We ran ωB97X-D3(BJ) on gaseous YH(OEt)2⁻ (doublet, anion of: diethoxohydridoyttrium) and found that its Y-H distance (center to ligand) is 2.069 Å, its Y-O distance (center to ligand) is 2.052 Å, its H-Y-O angle is 108 degrees and its O-Y-O angle is 111 degrees.

When gaseous YH(NHMe)2 (name: hydridobis(methylamido)yttrium) is calculated with ωB97X-D3(BJ), the Y-H distance (center to ligand) is 2.038 Å, the Y-N distance (center to ligand) is 2.131 Å, the H-Y-N angle is 119 degrees and the N-Y-N angle is 122 degrees.

When gaseous YHCl2 (name: dichlorohydridoyttrium) is calculated with ωB97X-D3(BJ), the Y-H distance is 1.972 Å, the Y-Cl distance (center to ligand) is 2.440 Å, the Cl-Y-Cl angle is 125 degrees and the Cl-Y-H angle is 118 degrees.

We ran ωB97X-D3(BJ) on gaseous YH(OMe)2⁻ (doublet, anion of: hydridodimethoxoyttrium) and found that its Y-H distance (center to ligand) is 2.070 Å, its Y-O distance (center to ligand) is 2.049 Å, its H-Y-O angle is 108 degrees and its O-Y-O angle is 112 degrees.